According to r2SCAN+rVV10, NaPbIn2Br5 (space group Cmc21) has a mean net atomic charge of Na from Bader analysis of 0.87 e, a mean net atomic charge of Pb from Bader analysis of 1.19 e, a mean net atomic charge of In from Bader analysis of 0.73 e and a mean net atomic charge of Br from Bader analysis of -0.70 e.
At the r2SCAN level, Zr5Pb3Ge (space group P63/mcm, hexagonal) shows a mean net atomic charge of Zr from Bader analysis of 1.18 e, a mean net atomic charge of Pb from Bader analysis of -1.49 e and a mean net atomic charge of Ge from Bader analysis of -1.41 e.